{"compound": "zinc scandium aluminum oxide (Zn2ScAl3O8)", "space_group": "No. 166", "method": "r2SCAN+D3(BJ)-ATM", "formation energy [eV/atom]": -2.96}
{"compound": "Mg2YPt2", "space_group": "I4/mmm", "method": "MACE-MPA-0 (machine-learned potential)", "formation energy [eV/atom]": -0.89}